Calculated properties

With DFT-LDA, we obtain for the (101) face of BaY2O2 (space group I4/mmm, #139) (7.7 Å thin film) a WF of 1.71 eV.
With optB86b-vdW, we obtain for the (11-20) face of RbLi2YCl6 (space group R-3, #148) (13.0 Å thin film) a theoretical direct gap E_g,dir of 4.638 eV.
Calculations on Hf2ZrV2Se10 (space group C2/m, #12) with r2SCAN+D3(BJ) yield an average interlayer distance d of 6.117 angstrom.
With SOGGA, we obtain for the (100) face of GdMn2Si2 (space group I4/mmm, #139) (7.7 Å thin film) a WF of 4.02 eV.
With mBEEF, we obtain for Nb5Ru3 (space group P4/mmm, #123) a near-Fermi-level density of states (DOS, window half-width ≈ 0.4 eV) of 1.071 states/eV per atom.
Calculations on neutral Va_Cd in Mg3Cd2ZnTe6 (space group P-4m2, #115) (48-atom supercell) with r2SCAN+rVV10 (remark: doubtful) yield a theoretical maximum gap around the Fermi energy of 1.835 eV.
With r2SCAN+rVV10, we obtain for neutral B_i in Co6BSi2 (space group P-62m, #189) (27-atom supercell) a near-Fermi-level density of states (DOS, window half-width ≈ 0.4 eV) of 0.694 states/eV per atom, a spin polarization near the Fermi level of -60.62 %, a net spin magnetisation per cell of 18.03 Bohr magnetons and a maximum atom-resolved spin moment of 1.252 Bohr magnetons.
With r²SCAN, we obtain for the (11-20) face of MgTi2C (space group R-3m, #166) (7.7 Å thin film) a near-Fermi-level density of states (DOS, window half-width ≈ 0.2 eV) of 0.883 states/eV per atom.
Calculations on P_N in Ba3NF3 (space group P2_1/m, #11) (site fraction 1/4) with MACE-MPA-0 (machine-learned potential) yield a substitution energy E_sub of -0.66 eV.
With r²SCAN, we obtain for neutral S_Mo in WTiMo2S8 (space group Imm2, #44) (24-atom supercell) a near-Fermi-level density of states (DOS, window half-width ≈ 0.4 eV) of 0.366 states/eV per atom.
Calculations on K2TeI4 (space group I4/mmm) with HSE yield an atomic volume of 46.5 Å3/atom.
Calculations on the (110) face of Sc2RuNi (space group P4/mmm, #123) (11.2 Å thin film) with GGA-PBEsol yield a surface energy of 1.95 J/m^2.